Simulation summary

With GGA-PBEsol, we obtain for an ultrathin sheet of HfZrSn2Se8 (uniaxial strain εyy = -2.4%, y in-plane and ⊥ shortest lattice vector) (remark: doubtful: the k-mesh, or the interpolation on it, may be too coarse) a lowest optical phonon at the zone centre (negative if imaginary) of -92.31 cm⁻¹.
With GGA-PBEsol, we obtain for HfGeO4 (hafnium germanate) (space group P-42_1m, tetragonal) (lattice fixed to that of HfTiO4) a lowest optical phonon at the zone centre (negative if imaginary) of 99.14 cm⁻¹, a mean electronic relative permittivity of 4.810, a long-wavelength refractive index (mean over directions) of 2.193 and a birefringence (extraordinary less ordinary index) of 0.125.
With PET-OMAD-S (machine-learned potential), we obtain for Pd2BiAs (space group P-6m2, hexagonal) a lowest optical phonon at the zone centre (negative if imaginary) of 83.40 cm⁻¹.
With GGA-PBEsol, we obtain for vacancy-ordered double perovskite cesium hexachlorostannate (space group Fm-3m, cubic) (uniaxially strained by +1.6% along [001]) a lowest optical phonon at the zone centre (negative if imaginary) of 43.95 cm⁻¹, a mean electronic relative permittivity of 2.959 and a long-wavelength refractive index (mean over directions) of 1.720. In experiments on unstrained Cs2SnCl6 (cubic, Fm-3m), the refractive index is 1.672 (at 589 nm).
With GGA-PBEsol, we obtain for Co2Pd (space group P-3m1, trigonal) (under biaxial strain of -1% in the (0001) plane) a lowest optical phonon at the zone centre (negative if imaginary) of 98.76 cm⁻¹.
Calculations on LaScAl2O6 (space group P-3m1, trigonal) with GGA-PBE yield a lowest optical phonon at the zone centre (negative if imaginary) of 104.7 cm⁻¹.
With PET-OMat-S (machine-learned potential), we obtain for NaHgCl2 (space group P4/mmm, tetragonal) a lowest optical phonon at the zone centre (negative if imaginary) of 53.48 cm⁻¹.
Calculations on ScTiN2 (space group P4/mmm, tetragonal) (under an applied pressure of 5 GPa) with r²SCAN yield a lowest optical phonon at the zone centre (negative if imaginary) of 286.8 cm⁻¹.
With PBE+D3(BJ), we obtain for 2H-tantalum disulfide a lowest optical phonon at the zone centre (negative if imaginary) of 20.37 cm⁻¹.
Calculations on MgZnS2 (space group P3m1) with PET-MAD-S 1.6 (machine-learned potential) yield a lowest optical phonon at the zone centre (negative if imaginary) of 79.00 cm⁻¹.
With MACE-MPA-0 (machine-learned potential), we obtain for Ru3Co3Ni (space group R3m, rhombohedral) a lowest optical phonon at the zone centre (negative if imaginary) of 58.20 cm⁻¹.
With r²SCAN, we obtain for SrAg2ZrS4 (space group Cmm2, orthorhombic) a lowest optical phonon at the zone centre (negative if imaginary) of 39.55 cm⁻¹.
With PET-OMat-S (machine-learned potential), we obtain for WMoN2 (space group Pmma) a lowest optical phonon at the zone centre (negative if imaginary) of -79.14 cm⁻¹.
Calculations on famatinite Ga3AlAs4 (under biaxial strain of +1% in the (100) plane) with GGA-PBEsol yield a lowest optical phonon at the zone centre (negative if imaginary) of 75.80 cm⁻¹.
With PET-MAD-S 1.6 (machine-learned potential), we obtain for VWN (space group Cm, monoclinic) a lowest optical phonon at the zone centre (negative if imaginary) of 98.03 cm⁻¹.
With EAM (force field), we obtain for Fe2Pt3Ni3 (space group P4mm, tetragonal) a lowest optical phonon at the zone centre (negative if imaginary) of 93.33 cm⁻¹.
Calculations on Sr2TiNbO6 (space group P4/mmm, tetragonal) (under biaxial strain of -1.5% in the (001) plane) with GGA-PBEsol yield a lowest optical phonon at the zone centre (negative if imaginary) of -119.2 cm⁻¹.
With PET-MAD-S 1.6 (machine-learned potential), we obtain for hcp cadmium (uniaxially strained by +0.75% along [11-20]) a lowest optical phonon at the zone centre (negative if imaginary) of 31.42 cm⁻¹.
With PET-OMat-S+D3(BJ) (machine-learned potential), we obtain for Sr2CP2Cl2 (space group C2/m, monoclinic) (-3% biaxial (001) strain at constant perpendicular cell length) a lowest optical phonon at the zone centre (negative if imaginary) of 42.18 cm⁻¹.
Calculations on FeCoPtNi (space group Pmmm, orthorhombic) with GGA-PBE yield a lowest optical phonon at the zone centre (negative if imaginary) of 128.2 cm⁻¹.
With GGA-PBEsol, we obtain for NaBiZr2O6 (space group R3) a lowest optical phonon at the zone centre (negative if imaginary) of 113.8 cm⁻¹, a mean electronic relative permittivity of 5.271, a long-wavelength refractive index (mean over directions) of 2.296 and a birefringence (extraordinary less ordinary index) of -0.104.
Calculations on PdPt2NiSi4 (space group Pm, monoclinic) with MACE-MPA-0 (machine-learned potential) yield a lowest optical phonon at the zone centre (negative if imaginary) of 62.67 cm⁻¹.
Calculations on LiPdGa2 (space group Fm-3m, cubic) (under biaxial strain of +2.4% in the (001) plane) with PET-MAD-S 1.6 (machine-learned potential) yield a lowest optical phonon at the zone centre (negative if imaginary) of 134.0 cm⁻¹.
With LDA, we obtain for Hg5S3Se2 (space group R3m, rhombohedral) a lowest optical phonon at the zone centre (negative if imaginary) of 16.68 cm⁻¹.
With PET-OMAD-S (machine-learned potential), we obtain for Ag3Cu3Sn2 (space group Pm, monoclinic) a lowest optical phonon at the zone centre (negative if imaginary) of 63.86 cm⁻¹.
Calculations on TiTaRu2 (space group Fm-3m) (at 12 GPa) with SevenNet-0 (machine-learned potential) yield a lowest optical phonon at the zone centre (negative if imaginary) of 98.11 cm⁻¹.
Calculations on InCrO3 (space group R3c, rhombohedral) with MACE-MPA-0 (machine-learned potential) yield a lowest optical phonon at the zone centre (negative if imaginary) of 139.0 cm⁻¹.
Calculations on LiNbO3-type magnesium titanate (space group R3c, rhombohedral) with GGA-PBE yield a lowest optical phonon at the zone centre (negative if imaginary) of 234.7 cm⁻¹, a mean electronic relative permittivity of 5.034, a long-wavelength refractive index (mean over directions) of 2.244 and a birefringence (extraordinary less ordinary index) of -0.133. Experimentally, MgTiO3 (geikielite (hexagonal), R-3) has a refractive index of 2.19 (mean index).
Calculations on ZrBeSi (space group P6_3/mmc, hexagonal) (-3% biaxial (11-20) strain at constant perpendicular cell length) with GGA-PBEsol yield a lowest optical phonon at the zone centre (negative if imaginary) of 200.8 cm⁻¹.
With PET-OMat-S (machine-learned potential), we obtain for Mn7FeNi8 (space group Fmmm) a lowest optical phonon at the zone centre (negative if imaginary) of 102.0 cm⁻¹.
With modified Tersoff (force field), we obtain for hexagonal diamond silicon (uniaxially strained by +0.5% along [1-100]) a lowest optical phonon at the zone centre (negative if imaginary) of 190.7 cm⁻¹.
With MACE-MPA-0+D3(BJ) (machine-learned potential), we obtain for B3P2As (space group I-4m2, tetragonal) (uniaxially strained by +0.5% along [100]) a lowest optical phonon at the zone centre (negative if imaginary) of 192.4 cm⁻¹.